First-principles data

We ran PBEsol ΔSCF on r2SCAN+rVV10 geometries on an O atom (in ClMoO2; bonded to Mo, and to Co of the surface) of the adsorbed product of the step MoO2Cl2 → MoO2Cl* + Cl* on Co(0001) (clean surface) (surface concentration Γ = 1.19 nm⁻²) (remark: not checked against measurements; the product may have lower forms) and found that its BE(O 1s) + Φ(adsorbate-free surface) − BE(O 1s, O bonded to Mo in MoO2Cl2 gas) is -3.13 eV.

When the O–Cl complex (O_{Se}–Cl_{Se}) in 2H-WSe2 (2H, expt. lattice, q = +1, defect point group C_3v) is calculated with HSE06, the average distance between the defect O atom and 3 neighboring W atoms is 2.051 Å and the average distance between the defect Cl atom and 3 neighboring W atoms is 2.473 Å.

When Sb/Cu(100), single adatom at a close-packed step is calculated with RPBE, the relative energy of the lower-edge step site (terrace = 0) is -0.227 eV.

When the etch step HCl(g) → Cl (on 1 Ti) + H (on 1 O), with the surface's Ti-O parted (HCl splitting its H-Cl bond, starting over Ti and O) on bare TiO2 anatase (001) (1.28 nm² slab cell) is calculated with rev-vdW-DF2//r2SCAN+rVV10 (remark: not checked against measurements; the surface is metastable, as it has a lower form), the reaction energy referenced to the separated reactants is -1.98 eV.

We ran r2SCAN+rVV10//rev-vdW-DF2 on the reaction 3 RhCl(PF3)2(g) + 11/4 Si2H6(g) → Rh3Si4(s) + 6 PF3(g) + 3/2 SiCl2(g) + 33/4 H2(g) (remark: this method missed its lab check, putting depositions too far uphill) and found that its reaction energy (electronic) is -5.03 eV, its reaction free energy ΔG(T = 200 °C, p_i = 1 bar for each gas) is -11.40 eV, its reaction free energy ΔG(T = 300 °C, p_i = 1 bar for each gas) is -12.57 eV and its reaction free energy ΔG(T = 400 °C, p_i = 1 bar for each gas) is -13.74 eV.

When an additional N atom in a-Ru37Ta37N26 (in one cell, at the highest saddle of the easiest endless path, with nearby atoms Ta 1.93, Ru 1.98, Ta 2.12 Å away) is calculated with r2SCAN (remark: a learned potential made the glass), the imaginary vibrational frequency of N in the fixed host, lowest of three modes is 193 cm-1, the ν_2 of N (fixed host, ν_1 ≤ ν_2 ≤ ν_3) is 565 cm-1 and the highest of the three N vibrational frequencies with host atoms fixed is 647 cm-1.

When an O atom (bonded to 3 Ga; 2.66 Å from the defect) at an O vacancy with one H 2.4 Å away (charge -1; as H on metal; the missing O was bonded to 1 Ga and 2 Zn; the metals nearest to the vacant site are Ga at 1.4 Å, Zn at 1.6 Å, Zn at 1.7 Å, Ga at 3.3 Å and Ga at 3.4 Å) in amorphous oxide of Ga and Zn in the atomic ratio 1:1 is calculated with LAK on r2SCAN geometries (remark: such values missed their lab check; a learned potential made the glass; metals trap two of the electrons), the ¹⁷O C_Q is 5.33 MHz.

When an In atom (bonded to 4 O and 1 H; to 5 O without the defect; 1.87 Å from the defect) at interstitial H (charge -1; as H on metal; nearest metals Zn at 1.7 Å, In at 1.9 Å, Zn at 2.2 Å, Zn at 3.3 Å and In at 3.5 Å) in a-In–Ga–Zn–O with cation ratio In:Ga:Zn = 5:1:6 is calculated with r2SCAN (remark: such values missed their lab check, which had only other elements; a learned potential made the glass; usually not the lowest form at this charge), the C_Q (e²qQ/h) of ¹¹⁵In is 339 MHz and the electric-field-gradient (EFG) asymmetry η is 0.16.

We ran HSE06 ΔSCF on an O atom (bonded to 3 Zr at 2.01 to 2.19 Å; 2.5 Å from the defect's centre; 0.7 Å into the amorphous ZrO2 from the interface) at an O vacancy (charge 0; 1.9 Å into the amorphous ZrO2 from the interface) in a stack of bilayer of a-ZrO2 on top of a-Al2O3 (remark: atoms' shifts narrowly missed their lab check; one small model of the interface) and found that its O 1s core-level shift (CLS) referenced to the same atom in the defect-free cell is 0.01 eV.

When P on Ge's site next to a vacancy of Ge in diamond-cubic Ge [Fd-3m] (at the measured lattice, charge -2, spin 1/2, about Cs symmetry, nucleus: Ge with 4 Ge at 2.46 to 2.53 Å, 2.53 Å from the atom with the most spin, mean of 2 alike) is calculated with HSE06 (remark: probably depends on the cell's size; sensitive to the k-mesh; the isotropic part lacks core polarization), the germanium-73 hyperfine tensor eigenvalue closest to zero is -24.6 MHz, the intermediate-magnitude principal value of the ⁷³Ge hyperfine tensor is -25.4 MHz and the ⁷³Ge principal hyperfine coupling constant (largest in magnitude) is -35.7 MHz.

We ran r2SCAN on Cu substituting for Ni at the coincidence interface of Pnma NiSi(010) with Ta-terminated WC-type TaN(0001) (one solute atom per 1.42 nm², matched at 5:19 surface cells, rotated by 7.4°, TaN strained by 3.5% and -3%) (remark: this method missed its lab check; an idealized interface, with no sites tried inside the TaN; the host has moments that may be an artifact; the conductor would break within itself first) and found that its change in ideal work of separation per segregant atom, Rice-Wang thermodynamic model, segregant on the TaN fracture surface (negative if embrittling) is 0.39 eV and its solute-induced change in the work of separation per unit area, with the solute left on the TaN fracture surface is 0.04 J/m².

When the reaction O-H* + Fe(iPr-amd)2 → O-Fe(iPr-amd)* + HiPr-amd (first ligand exchange; iPr-amd = N,N'-diisopropylacetamidinato) on hydroxylated α-Al2O3(0001) surface (15.3 bridging OH nm⁻²) (in-plane supercell area 1.37 nm²) is calculated with r2SCAN+rVV10 (remark: this method missed its lab check on barriers), the ΔE‡_overall, largest rise from any state to a subsequent one, desorption step included is 0.95 eV.

When Sc(N(CH3)2)3 adsorbed on Al/Sc-terminated Al3Sc(111) precovered with 6.9 CH3 per nm² (slab cell with a surface area of 2.03 nm²) is calculated with optB88-vdW//rev-vdW-DF2 (remark: the same calculation in rev-vdW-DF2 missed its lab check on clean surfaces), the E_ads (negative if bound) is -1.49 eV.

When interstitial Pt (Pt_{i}) in TiTaN2 [I41/amd] (chemically ordered alloy) is calculated with RPBE on r2SCAN geometries (remark: not checked against measurements; it pushes an atom of N off its site), the E_sol(Pt) vs. bulk Pt is 8.49 eV.

We ran r2SCAN ΔSCF on r2SCAN+rVV10 geometries on a C atom (bonded to H and 2 C; C-C 1.38 to 1.43 Å) of intact adsorbed Pt(MeCp)Me3 on pristine GaAs (110) facet (surface concentration Γ = 0.74 nm⁻²) (remark: its lab check passed, but had no case like this; partly dissociated, with a bond stretched by over 18%) and found that its E_B(C 1s) (adsorbate-free surface E_vac = 0, calibrated to one experimental line) is 289.04 eV.

When C on O's site next to interstitial K in α-quartz SiO2 [P3221] (charge 0, spin 1/2, about C1 symmetry, nucleus: Si with 3 O at 1.61 to 1.62 Å and 1 C at 1.82 Å, 1.82 Å from the atom with the most spin) is calculated with HSE06 (remark: the isotropic part lacks core polarization), the isotropic part of the ²⁹Si hyperfine tensor is 44.5 MHz and the anisotropic HF interaction constant b for ²⁹Si (defined by A∥ = a + 2b) is -1.15 MHz.